Simulation summary

HISS gives ordered Ga₀.₂Al₀.₈N in I-4, tetragonal a C33 of 323.1 GPa, a C44 of 200.5 GPa, a Hill-averaged Poisson ratio of 0.246, an empirical Vickers hardness estimate of 20.48 GPa, a longitudinal sound velocity v_l (polycrystalline) of 10.11 km/s and a polycrystalline transverse sound velocity of 5.864 km/s.
rVV10 predicts that TiSn3S5Se3 in P3m1 has a C33 of 36.25 GPa, a C44 of 8.03 GPa and a Hill-averaged Poisson ratio of 0.276.
DFT-PBEsol gives the titanium nickel arsenide Ti₆NiAs₂ in P-62m, hexagonal a C33 of 217.4 GPa, a C44 of 102.0 GPa, a Hill-averaged Poisson ratio of 0.261, a longitudinal sound velocity v_l (polycrystalline) of 6.662 km/s, a polycrystalline transverse sound velocity of 3.790 km/s and a θ_D from elastic constants of 506.8 K.
DFT-PBEsol predicts that MnFe2Pd in I4/mmm (remark: not the ground state) has a C33 of 248.4 GPa, a C44 of 77.98 GPa and a largest atomic spin magnetic moment of 3.295 μB.
DFT-PBEsol gives the lithium gallium germanide LiGa₂Ge in P4/mmm, tetragonal a C33 of 89.85 GPa, a C44 of 18.91 GPa, a ħω_p (directional average) of 9.558 eV, an unscreened plasma energy in the basal plane of 9.109 eV, a c-axis Drude plasma frequency of 10.40 eV and a directionally averaged resistivity–mean free path product of 7.480 10⁻¹⁶ Ω m².
DFT-PBEsol predicts that the scandium gallium oxide ScGaO₃ in R32, rhombohedral has a C33 of 289.2 GPa, a C44 of 78.23 GPa, a Hill-averaged Poisson ratio of 0.316, a longitudinal sound velocity v_l (polycrystalline) of 7.844 km/s, a polycrystalline transverse sound velocity of 4.065 km/s and a θ_D from elastic constants of 616.1 K.
DFT-PBEsol gives Mg6Ir2Rh in P-3m1 a C33 of 178.7 GPa, a C44 of 41.07 GPa, a Hill-averaged Poisson ratio of 0.285, a longitudinal sound velocity v_l (polycrystalline) of 4.692 km/s, a polycrystalline transverse sound velocity of 2.572 km/s and a θ_D from elastic constants of 337.2 K.
DFT-PBEsol gives the lanthanum platinum arsenide LaPt₂As₂ in I4/mmm, tetragonal a C33 of 189.0 GPa, a C44 of 30.37 GPa, a ħω_p (directional average) of 5.281 eV, an unscreened plasma energy in the basal plane of 5.954 eV, a c-axis Drude plasma frequency of 3.573 eV and a directionally averaged resistivity–mean free path product of 12.38 10⁻¹⁶ Ω m².